First-principles data

crystal, case, method, wavenumber of the lowest-lying optical phonon at the Brillouin zone centre (negative if imaginary) [cm-1]
α-lead(II) oxide, -0.8% [100] uniaxial strain, r2SCAN+rVV10, 85.95